Simulation summary

| Formula | Case | Functional | Remark | Result |
|---|---|---|---|---|
| CH3CH2C* → CH3CHC* + H* on Ir(111) | - | harmonic transition-state theory on RPBE//rev-vdW-DF2 | - | log10 of the forward rate constant in s⁻¹ at 200 °C 3.7; log10 of the forward rate constant in s⁻¹ at 300 °C 5.3; log10 of the forward rate constant in s⁻¹ at 400 °C 6.4; log₁₀(k_−1/s⁻¹), reverse step, per site with θ = 1 for each reacting adsorbate, T = 300 °C 6.8 |
| c-[CCHCHCHCH]* → CHCHCHCCH* on Ru(10-11) | - | harmonic transition-state theory on RPBE//rev-vdW-DF2 | - | log10 of the forward rate constant in s⁻¹ at 200 °C 8.4; log10 of the forward rate constant in s⁻¹ at 300 °C 9.2; log10 of the forward rate constant in s⁻¹ at 400 °C 9.8; log10 k_b(300 °C) in s⁻¹, backward reaction 4.7 |
| step Si3H8* + Cl* → SiH3SiH2SiH2* + HCl* on NiSi2(111) with Si termination | - | harmonic transition-state theory on optB88-vdW//rev-vdW-DF2 | the same calculation in rev-vdW-DF2 missed its lab check on barriers | log10 of the forward rate coefficient in s⁻¹ per surface site at 200 °C, for unit coverages of the reactants -3.2; log10 of the forward rate coefficient in s⁻¹ per surface site at 300 °C, for unit coverages of the reactants -0.4; log10 of the forward rate coefficient in s⁻¹ per surface site at 400 °C, for unit coverages of the reactants 1.5; log₁₀(k_−1/s⁻¹), reverse step, per site with θ = 1 for each reacting adsorbate, T = 300 °C 5.2 |
| the reaction MoO((CH3)3CN)* → Mo((CH3)3CN)* + O* on Mo(111) | - | harmonic transition-state theory on optB88-vdW//rev-vdW-DF2 | the same calculation in rev-vdW-DF2 missed its lab check on barriers | log10 of the forward rate constant in s⁻¹ at 200 °C 0.8; log10 of the forward rate constant in s⁻¹ at 300 °C 2.9; log10 of the forward rate constant in s⁻¹ at 400 °C 4.4; log₁₀(k_−1/s⁻¹), reverse step, per site with θ = 1 for each reacting adsorbate, T = 300 °C 8.5 |
| cyclo[C(O)CCHCH2CCHCHCH2]* + * → cyclo[CCCH2CHCHCCH2CH]* + O* over Rh(211) | - | harmonic transition-state theory on optB88-vdW//rev-vdW-DF2 | the same calculation in rev-vdW-DF2 missed its lab check on barriers | log10 of the forward rate constant in s⁻¹ at 200 °C 5.0; log10 of the forward rate constant in s⁻¹ at 300 °C 6.3; log10 of the forward rate constant in s⁻¹ at 400 °C 7.3; log₁₀(k_−1/s⁻¹), reverse step, per site with θ = 1 for each reacting adsorbate, T = 300 °C 4.9 |
| *SiF2 → *SiF + *F on t-MoSi2(112) (tetragonal phase, Si-terminated) | - | harmonic transition-state theory on optB88-vdW//rev-vdW-DF2 | the same calculation in rev-vdW-DF2 missed its lab check on barriers; the surface itself rearranges | log10 of the forward rate constant in s⁻¹ at 200 °C 4.9; log10 of the forward rate constant in s⁻¹ at 300 °C 6.2; log10 of the forward rate constant in s⁻¹ at 400 °C 7.1; log₁₀(k_−1/s⁻¹), reverse step, per site with θ = 1 for each reacting adsorbate, T = 300 °C 5.7; base-10 logarithm of the reactive sticking coefficient at 300 °C 0.0 |
| reaction cyclo[CH2CH2CH2CHCHCH]* → chd* + H* on Mo/N-terminated β-Mo2N(001) | chd: 1,3-cyclohexadiene | harmonic transition-state theory on r2SCAN+rVV10//rev-vdW-DF2 | the same calculation in rev-vdW-DF2 missed its lab check on barriers | log10 of the forward rate constant in s⁻¹ at 200 °C 9.4; log10 of the forward rate constant in s⁻¹ at 300 °C 10.1; log10 of the forward rate constant in s⁻¹ at 400 °C 10.6; log₁₀(k_−1/s⁻¹), reverse step, per site with θ = 1 for each reacting adsorbate, T = 300 °C 6.0 |
| reaction Cu(iPr-amd)* → Cu* + iPr-amd* on Al-terminated θ-CuAl2(001) precovered with 3.8 CH3 per nm² | 1.83 nm² cell, iPr-amd: N,N'-diisopropylacetamidinate | harmonic transition-state theory on rev-vdW-DF2 | this method missed its lab check on clean surfaces' barriers; the surface itself rearranges; the layer rearranges into a lower form than its reference; the search may have missed a lower arrangement of the layer; may be too fast, as any rise to the separated fragments isn't counted | log10 of the forward rate constant in s⁻¹ at 200 °C 4.0; log10 of the forward rate constant in s⁻¹ at 300 °C 5.4; log10 of the forward rate constant in s⁻¹ at 400 °C 6.4; log10 of the reactive uptake coefficient at 300 °C, excluding site blocking by the layer 0.0 |
| reaction TiI4* + SiH3* → TiI3* + SiH3I* on Si/Ti-terminated C54-TiSi2(131) (axes a < b < c) | - | harmonic transition-state theory on RPBE//rev-vdW-DF2 | the saddle has no imaginary mode on a rigid slab | log10 of the forward rate coefficient in s⁻¹ per surface site at 200 °C, for unit coverages of the reactants -0.2; log10 of the forward rate coefficient in s⁻¹ per surface site at 300 °C, for unit coverages of the reactants 2.1; log10 of the forward rate coefficient in s⁻¹ per surface site at 400 °C, for unit coverages of the reactants 3.7; log₁₀(k_−1/s⁻¹), reverse step, per site with θ = 1 for each reacting adsorbate, T = 300 °C 4.3 |
| the reaction C2H4* → 2 CH2* on Cu(111) | - | harmonic transition-state theory on optB88-vdW//rev-vdW-DF2 | the same calculation in rev-vdW-DF2 missed its lab check on barriers; the saddle has no imaginary mode on a rigid slab | log10 of the forward rate constant in s⁻¹ at 200 °C -6.2; log10 of the forward rate constant in s⁻¹ at 300 °C -3.0; log10 of the forward rate constant in s⁻¹ at 400 °C -0.6; log₁₀(k_−1/s⁻¹), reverse step, per site with θ = 1 for each reacting adsorbate, T = 300 °C 11.5; base-10 logarithm of the reactive sticking coefficient at 300 °C -15.2 |
| Co(acac)2* + H* → Co(acac)* + Hacac* on Co(0001) | Hacac: acetylacetone (enol), acac: acetylacetonate | harmonic transition-state theory on rev-vdW-DF2 | this method missed its lab check on barriers; only an estimate, as no saddle converged | log10 of the forward rate coefficient in s⁻¹ per surface site at 200 °C, for unit coverages of the reactants -3.3; log10 of the forward rate coefficient in s⁻¹ per surface site at 300 °C, for unit coverages of the reactants -0.1; log10 of the forward rate coefficient in s⁻¹ per surface site at 400 °C, for unit coverages of the reactants 2.2; log₁₀(k_−1/s⁻¹), reverse step, per site with θ = 1 for each reacting adsorbate, T = 300 °C 6.8 |